r2SCAN+rVV10 gives a neutral Ag vacancy (site 2 of 2) in Ag3Ni3TeO8 in C2/m (30-atom cell) (remark: doubtful: the average over energy may be far from the value at the Fermi level itself, and can even change the other way) a spin polarisation near the Fermi level of 88.75 %.

HSE06 gives Pb substituting for Sb (8-fold site) in YbMnSb2 in P4/nmm (1 in 16) (remark: doubtful; 4f moments left out) a total magnetic moment per cell of 2.75 μB and a highest spin moment of any atom of 4.296 μB.

optB88-vdW gives a two-dimensional (2D) nanosheet of Hf3PtS8 in P2/m (layer count 1) (remark: doubtful: it includes the strain energy of another functional's geometry) an enthalpy of formation of -1.42 eV atom⁻¹.

rev-vdW-DF2 predicts that the (10-10) surface of Y3Au2Ag3 in P-62m (19.1 Å film) (remark: doubtful: it includes the strain energy of another functional's geometry) has a surface energy per unit area of 1.46 J/m².

HSE06 gives Ba3Fe2O8 in R-3m a calculated VBM–CBM gap of 0.00 eV.

r2SCAN gives the (110) V3CoNi2 surface in P4/mmm (t_film = 8.9 Å) a work function φ of 4.40 eV.

In the lab, LaGaO3 (orthorhombic perovskite, Pnma) shows a band gap of 4.4 eV. HSE06 predicts that rhombohedral lanthanum gallium oxide in R-3c has a calculated max. energy gap near EF of 5.497 eV and a calculated highest occupied to lowest unoccupied eigenvalue gap of 5.497 eV.

BEEF-vdW gives the Zr(W) defect in monoclinic zinc tungsten oxide (sublattice concentration 1/8) (remark: doubtful: it includes the strain energy of another functional's geometry) a ΔE_sub of 1.15 eV.

BEEF-vdW gives double perovskite strontium yttrium tantalate (remark: doubtful: it includes the strain energy of another functional's geometry) an enthalpy of formation of -3.27 eV atom⁻¹.

PBEsol gives the B(Ge) defect in Bi2Ge3O9 in P63/m (sublattice concentration 1/6) a total magnetic moment per cell of 0.987 μB and a highest spin moment of any atom of 0.273 μB.

r2SCAN gives the (10-10) LaMn3Ge2 surface in P63/mmc (t_film = 3.5 Å) a density of states within about 0.2 eV of the Fermi energy of 0.698 states/eV per atom, a spin polarisation near the Fermi level of 0.25 % and a highest spin moment of any atom of 4.291 μB.

HSE06 gives CsMg2Zn2As3 in P-4m2 a calculated max. energy gap near EF of 1.601 eV and a calculated highest occupied to lowest unoccupied eigenvalue gap of 1.601 eV.

LDA gives a (100)-oriented film of CaMgBi (thickness ≈ 9 Å, indices referred to the ordered cell) a density of states within about 0.2 eV of the Fermi energy of 0.375 states/eV per atom.

PET-MAD-S 1.6 (machine-learned potential) predicts that Ca6Si2NF in Fm-3m has an enthalpy of formation of -1.24 eV atom⁻¹.

PBEsol gives the (010) Cu2CdSiSe3Te surface in Cm (t_film = 4.1 Å) a calculated Eg (direct) of 1.573 eV.

PBEsol gives the (100) YPdAuAg surface in I-4m2 (t_film = 6.2 Å) a density of states within about 0.2 eV of the Fermi energy of 0.738 states/eV per atom.

HSE12s gives the (100) Sr2MnO3F surface in P4/nmm (t_film = 9.5 Å) (remark: not the ground state; doubtful: it includes the strain energy of another functional's geometry) a surface energy per unit area of 0.87 J/m².

LDA predicts that the (110) Pt3Ni2Au surface in P4/mmm (t_film = 3.9 Å) has a net magnetization of 0.47 μB/atom.

r2SCAN gives the (11-20) VCoSi surface in R-3m (t_film = 5.6 Å) a net magnetization of 0.45 μB/atom.

vdW-DF2 gives the V(Ni)⁰ defect (site 3 of 3) in MnFe5Pd3Ni3 in Cm (cell size N_atoms = 36) a density of states within about 0.4 eV of the Fermi energy of 0.947 states/eV per atom, a spin polarisation near the Fermi level of -23.61 %, a total magnetic moment per cell of 57.53 μB and a highest spin moment of any atom of 3.366 μB.

LDA gives Cu substituting for Pt in Sc4PtAu2Zn in R-3m (1 in 4) a density of states within about 0.4 eV of the Fermi energy of 0.810 states/eV per atom.

PBEsol gives the V(Ce)⁰ defect (21-fold site) in CeNiB4 in I4/mmm (vs. pure elements, 24 atoms/cell) a defect formation energy of 5.28 eV.

BEEF-vdW predicts that the V(Pd)⁰ defect in SrPd2Zn in C2/m (vs. pure elements, 36 atoms/cell) (remark: doubtful: it includes the strain energy of another functional's geometry) has a defect formation energy of 1.69 eV.

DD-RSH-CAM predicts that Ag2InBSe4 in I-4 has a calculated max. energy gap near EF of 1.753 eV and a calculated highest occupied to lowest unoccupied eigenvalue gap of 1.753 eV.

vdW-DF3-opt2 predicts that the (111) Ti3In surface in Pm-3m (t_film = 9.5 Å) has a work function φ of 4.53 eV.

PBEsol predicts that I substituting for Te in Pb2SnSe2Te in P-3m1 (1 in 4) has a ΔE_sub of -0.12 eV.

rVV10 predicts that the Sb(Se) defect (site 3 of 4) in Ta3RuSe8 in Cm (sublattice concentration 1/16) (remark: doubtful: it relaxed to a cell whose proportions differ from the given one's by over 8%) has a ΔE_sub of 2.09 eV.

PBEsol predicts that MgLi2SiSe4 in I-42m has a theoretical density of 3.434 g/cm³, a mean NN distance of 2.379 Å, a lattice parameter along the a axis of 5.668 Å, a c-axis length of 11.51 Å and an average bond length from Se to its 4 closest atoms of 2.472 Å.

HISS predicts that the (101) surface of PtCu6 in I4/mmm (8.0 Å film) has a density of states within about 0.2 eV of the Fermi energy of 0.262 states/eV per atom.

r2SCAN predicts that the (100) Sr6MgAg surface in I4/mmm (t_film = 14.3 Å) has a work function φ of 2.66 eV.

HSE06 gives the O(S) defect in RhBiS2 in R-3m (sublattice concentration 1/14) a ΔE_sub of 0.01 eV.

r2SCAN gives the Bi(Si) defect in PtAl4Si in P4/mmm (sublattice concentration 1/4) a density of states within about 0.4 eV of the Fermi energy of 0.268 states/eV per atom.